Computed values

beta-ZrSi (Cmcm), (110) surface, 10.5 Å film / PBEsol / density of states within about 0.2 eV of the Fermi level 0.710 states/eV per atom
Nb4FeSi (P4/mcc), Ga_Si center, site fraction 1/4 / PET-OMAD-S (machine-learned potential) / substitution energy 0.91 eV